DFT results

[TASK on r2SCAN geometries] C-doped InAlP₂ (P4̅m2), 1.56% C_P, 3.4×10²⁰ cm⁻³, atomically ordered alloy, neutral dopants on a regular lattice, r2SCAN cell of the dopant-free crystal, SOC off (remark: the same calculation in HSE06 missed its lab check): optical effective mass (undoped host with as many holes in rigid bands) = 0.580 m_e, unscreened plasma energy (undoped host with as many holes in rigid bands) = 0.899 eV
[r²SCAN] SiGe:Zn (F-43m, [Zn] = 1.5×10²¹ cm⁻³, 6.25% of the Ge sublattice), atomically ordered alloy, neutral dopants on a regular lattice, r2SCAN cell of the dopant-free crystal, SOC off (remark: the same calculation in HSE06 missed its lab check): optical effective mass (undoped host with as many holes in rigid bands) = 0.390 m_e, unscreened plasma energy (undoped host with as many holes in rigid bands) = 3.22 eV
[TASK on r2SCAN geometries] Sn_B-doped cubic BN (F-43m) at 1.56% B-site occupancy (1.3×10^21 cm^-3), periodically doped with neutral impurities, r2SCAN cell parameters from before doping, excluding SOC (remark: the same calculation in HSE06 missed its lab check): optical effective mass (undoped host with as many electrons in rigid bands) = 0.397 m_e, unscreened plasma energy (undoped host with as many electrons in rigid bands) = 2.15 eV
[HSE06 on r2SCAN geometries] Sn-doped GaP (F-43m, 7.7×10²⁰ cm⁻³, 3.12% of Ga sites substituted), periodically doped with neutral impurities, r2SCAN cell parameters from before doping, excluding SOC (remark: this method missed its lab check; the sampled k-points may miss some valleys): optical effective mass (undoped host with as many electrons in jellium) = 0.418 m_e, unscreened plasma energy (undoped host with as many electrons in jellium) = 1.60 eV
[r²SCAN] BP:C (F-43m, [C] = 1.3×10²¹ cm⁻³, 3.12% of the P sublattice), periodically doped with neutral impurities, r2SCAN cell parameters from before doping, excluding SOC (remark: the same calculation in HSE06 missed its lab check): optical effective mass (undoped host with as many holes in rigid bands) = 0.416 m_e, unscreened plasma energy (undoped host with as many holes in rigid bands) = 2.11 eV
[LAK on r2SCAN geometries] GaP (F-43m) with Te on 3.12% of the P sites (7.7×10²⁰ cm⁻³), periodic array of neutral dopants, at the undoped r2SCAN lattice, no spin-orbit coupling (remark: the same calculation in HSE06 missed its lab check): optical effective mass (undoped host with as many electrons in rigid bands) = 0.443 m_e, unscreened plasma energy (undoped host with as many electrons in rigid bands) = 1.55 eV
[r2SCAN on r2SCAN+rVV10 geometries] HfS2 (P-3m1) with Ta on 11.1% of the Hf sites (1.7×10²¹ cm⁻³), bulk layered crystal, periodic array of neutral dopants, at the undoped r2SCAN+rVV10 lattice, no spin-orbit coupling (remark: the same calculation in HSE06 missed its lab check): optical effective mass (undoped host with as many electrons in rigid bands) = 0.721 m_e, unscreened plasma energy (undoped host with as many electrons in rigid bands) = 1.78 eV
[LAK on r2SCAN geometries] Sn_B-doped cubic BN (F-43m) at 3.12% B-site occupancy (2.7×10^21 cm^-3), periodically doped with neutral impurities, r2SCAN cell parameters from before doping, excluding SOC (remark: the same calculation in HSE06 missed its lab check): optical effective mass (undoped host with as many electrons in rigid bands) = 0.450 m_e, unscreened plasma energy (undoped host with as many electrons in rigid bands) = 2.85 eV
[TASK on r2SCAN+rVV10 geometries] hexagonal 2H-WSe₂ (P63/mmc) with Se sites 2.08% occupied by Sb (6.7×10²⁰ dopants/cm³), non-SOC calculation, bulk layered phase, ordered array of charge-neutral dopants, undoped lattice constants from r2SCAN+rVV10 (remark: the same calculation in HSE06 missed its lab check; the sampled k-points may miss some valleys): optical effective mass (undoped host with as many holes in jellium) = 0.817 m_e, unscreened plasma energy (undoped host with as many holes in jellium) = 1.06 eV
[r2SCAN on r2SCAN+rVV10 geometries] Cl-doped HfS₂ (P3̅m1), 5.56% Cl_S, 1.7×10²¹ cm⁻³, non-SOC calculation, bulk layered phase, ordered array of charge-neutral dopants, undoped lattice constants from r2SCAN+rVV10 (remark: the same calculation in HSE06 missed its lab check): optical effective mass (undoped host with as many electrons in rigid bands) = 0.721 m_e, unscreened plasma energy (undoped host with as many electrons in rigid bands) = 1.78 eV
[TASK on r2SCAN geometries] La_Sr-doped cubic SrTiO₃ (Pm-3m) at 6.25% Sr-site occupancy (1.0×10^21 cm^-3), periodically doped with neutral impurities, r2SCAN cell parameters from before doping, excluding SOC (remark: the same calculation in HSE06 missed its lab check; forms that distort the whole host were lower): optical effective mass (undoped host with as many electrons in rigid bands) = 0.761 m_e, unscreened plasma energy (undoped host with as many electrons in rigid bands) = 1.38 eV
[HSE06 on r2SCAN+rVV10 geometries] hexagonal 2H-MoSe₂ (P63/mmc) with Se sites 2.08% occupied by Cl (6.7×10²⁰ dopants/cm³), bulk vdW solid, neutral dopant array, undoped-host lattice parameters from r2SCAN+rVV10, site point group 3m, SOC off (remark: this method missed its lab check; another form is close in energy, and other methods may prefer it): optical effective mass (undoped host with as many electrons in rigid bands) = 0.623 m_e, unscreened plasma energy (undoped host with as many electrons in rigid bands) = 1.22 eV
[r²SCAN] anatase TiO2 (I41/amd) with Ta on 6.25% of the Ti sites (1.8×10²¹ cm⁻³), periodic array of neutral dopants, at the undoped r2SCAN lattice, no spin-orbit coupling (remark: the same calculation in HSE06 missed its lab check): optical effective mass (undoped host with as many electrons in rigid bands) = 1.11 m_e, unscreened plasma energy (undoped host with as many electrons in rigid bands) = 1.51 eV
[HSE06 on r2SCAN geometries] Y_Sr-doped cubic SrTiO₃ (Pm-3m) at 6.25% Sr-site occupancy (1.0×10^21 cm^-3), periodically doped with neutral impurities, r2SCAN cell parameters from before doping, excluding SOC (remark: this method missed its lab check; forms that distort the whole host were lower): optical effective mass (undoped host with as many electrons in rigid bands) = 0.692 m_e, unscreened plasma energy (undoped host with as many electrons in rigid bands) = 1.45 eV